Calculated properties

Ta-Ru-In compound Ta<sub>3</sub>Ru<sub>2</sub>In<sub>3</sub> (space group P-62m)
functional: PET-MAD-S 1.6 (machine-learned potential)
B<sub>0</sub>: 156 GPa

titanium molybdenum boride (TiMo<sub>3</sub>B<sub>4</sub>) (space group Pmm2)
functional: PBEsol
average DOS within approximately ±0.2 eV of the Fermi level: 0.378 states/eV per atom
Hill-averaged shear modulus G<sub>H</sub>: 215.1 GPa
E<sub>VRH</sub>: 522.0 GPa
Poisson's ratio from the Hill-averaged bulk and shear moduli: 0.213
speed of sound (longitudinal, polycrystalline): 8.716 km s⁻¹
polycrystalline transverse sound velocity: 5.262 km s⁻¹

Y-Pd-Ag compound Y<sub>3</sub>PdAg<sub>2</sub> (space group P4/mmm), at a pressure of 1 GPa
functional: PET-MAD-S 1.6 (machine-learned potential)
remark: without LO-TO splitting
maximum zone-center phonon frequency (no LO-TO splitting): 162 cm^-1

iron cobalt silicide (Fe<sub>2</sub>Co<sub>3</sub>Si) (space group P-3m1)
functional: TM
magnetic moment per atom: 1.69 Bohr magnetons per atom

NbGaF6 (space group P312), +0.8% biaxial strain in the (0001) plane
functional: PBEsol
remark: without LO-TO splitting
maximum zone-center phonon frequency (no LO-TO splitting): 650 cm^-1

MnTe (space group Cmc21), +2.4% biaxial strain in the (100) plane, other dimensions held
functional: LDA
largest local magnetic moment (spin contribution): 4.542 Bohr magnetons
experiment: unstrained MnTe (NiAs type, P63/mmc): ordered moment 5 μB (for Mn)

Sn<sub>2</sub>GePb<sub>5</sub> (space group P3m1)
functional: HSE06
formation energy: 0.25 eV/atom

Ca2BiTaO6 (space group R-3)
functional: r2SCAN+D3(BJ)-ATM
formation energy: -2.78 eV/atom